First-principles data

r²SCAN+SOC predicts that ZnAu3 [#123] has a formation energy per atom of -0.1 eV per atom.
SCAN predicts that ZrPtGe [F-43m] (remark: doubtful: it includes the strain energy of another functional's geometry) has a formation energy per atom of -1.3 eV per atom.
r²SCAN+rVV10 gives Li2PbGeCl6 [R3] a formation energy per atom of -1.5 eV per atom.
RPA@r²SCAN predicts that MoTiCN [#25] has a formation energy per atom of -0.5 eV per atom.
SCAN+rVV10 gives PtBaTe [#109] a formation energy per atom of -1.3 eV per atom.
DFT-r2SCAN predicts that Rb4OBrI [I4mm] has a formation energy per atom of -1.6 eV per atom.
SevenNet-l3i5 (machine-learned potential) gives Cs3H2F [#71] a formation energy per atom of -1.0 eV per atom.
DFT-PBEsol gives Ga2MnCr3 [#99] a formation energy per atom of -0.1 eV per atom.
PET-MAD-S 1.6 (machine-learned potential) predicts that Sn3BaTe4 [#65] has a formation energy per atom of -0.7 eV per atom.
rSCAN predicts that HfBe5 [#191] has a formation energy per atom of -0.3 eV per atom.
DFT (LDA) predicts that Au2RbCsTe2Se4 [#5] (remark: doubtful: it includes the strain energy of another functional's geometry) has a formation energy per atom of -0.4 eV per atom.
MACE-MPA-0+D3(BJ) (machine-learned potential) predicts that YHBrI [P63mc] has a formation energy per atom of -1.7 eV per atom.